DFT results

Pd₃Sc₂Zr (Immm) / BEEF-vdW / volume: 19.4 Å³ per atom
CaMg₃N₄Rh₄ (I4/mmm) / DFT (PBEsol) / energy of formation: -0.41 eV per atom